Task: estimate the DFT (r2SCAN) result for a neutral tin-site vacancy in C1b AuMnSn (calculated in a cell of 24 atoms).
Answer: density of states within about 0.4 eV of the Fermi energy 0.310 states/eV per atom and maximum local spin moment 4.353 μB

Q: What does DFT-PBE give for ZrTiN2 [#12]?
A: The density of states within about 0.4 eV of the Fermi energy is 0.396 states/eV per atom.

Q: What does optB88-vdW give for a niobium dopant on a tungsten site (next to 6 Mo and 2 W) in W3Mo5 [#47] (16.7% Nb doping)?
A: The density of states within about 0.4 eV of the Fermi energy is 0.552 states/eV per atom.

Q: What does DFT-PBEsol give for an aluminum dopant on a tin site (4-fold site) in Sn2Si4C5Ge [#6] (on 1 of 4 sublattice sites)?
A: The density of states within about 0.4 eV of the Fermi energy is 0.082 states/eV per atom.

Task: estimate the vdW-DF-C09 result for a phosphorus dopant on a silicon site (next to 2 C) in GeSi3C3Sn [#8] (8.33% P doping).
Answer: density of states within about 0.4 eV of the Fermi energy 0.105 states/eV per atom

Q: What does DFT (LDA) give for a neutral Zr vacancy (site 2 of 4) in Zr6CN5 [P2/m] (24-atom cell)?
A: The density of states within about 0.4 eV of the Fermi energy is 0.241 states/eV per atom.

Task: estimate the DFT-PBEsol result for LaRhIn5 [#123].
Answer: density of states within about 0.4 eV of the Fermi energy 0.390 states/eV per atom

Task: estimate the DFT-PBEsol result for TaAg3 [#139].
Answer: density of states within about 0.4 eV of the Fermi energy 0.478 states/eV per atom

Task: estimate the TPSS result for a phosphorus dopant on an arsenic site in lautite (CuAsS) (25% P doping).
Answer: density of states within about 0.4 eV of the Fermi energy 0.094 states/eV per atom

Task: estimate the DFT-PBEsol result for Cu2NF [#115].
Answer: density of states within about 0.4 eV of the Fermi energy 0.354 states/eV per atom, isotropic shear modulus μ (Hill approximation) 17.91 GPa, E_VRH 51.14 GPa, elastic tensor component C11 158.2 GPa, elastic tensor component C12 63.21 GPa and elastic tensor component C13 104.5 GPa

Q: What does PBE+U give for RuNbO4 [#65]?
A: The density of states within about 0.4 eV of the Fermi energy is 0.639 states/eV per atom, the spin polarization near the Fermi level is -3.97 % and the maximum local spin moment is 0.067 μB.

Q: What does DFT (r2SCAN) give for HfZrNbN3 [C2]?
A: The density of states within about 0.4 eV of the Fermi energy is 0.322 states/eV per atom.

Q: What does DFT-PBEsol give for an oxygen dopant on a nitrogen site (site 2 of 4) in TaNbN2 [#25] (on 1 of 12 sublattice sites)?
A: The density of states within about 0.4 eV of the Fermi energy is 0.105 states/eV per atom.

Q: What does DFT-PBEsol give for TiFe [#166]?
A: The density of states within about 0.4 eV of the Fermi energy is 0.402 states/eV per atom, the Drude ħω_p (rms average over x, y and z) is 3.803 eV, the intraband plasma frequency ωp (E ∥ ab) is 3.814 eV, the Drude plasma energy ħω_p along the c axis is 3.782 eV, the mean ρ0 × λ over crystal directions is 19.37 10⁻¹⁶ Ω m² and the in-plane ρλ product is 19.25 10⁻¹⁶ Ω m².

Task: estimate the AM05 result for WGeSi [#107] (remark: doubtful: the average over energy may be far from the value at the Fermi level itself, and can even change the other way).
Answer: density of states within about 0.4 eV of the Fermi energy 0.193 states/eV per atom

Task: estimate the SCAN result for Ca2SnGe2 [#127].
Answer: density of states within about 0.4 eV of the Fermi energy 0.373 states/eV per atom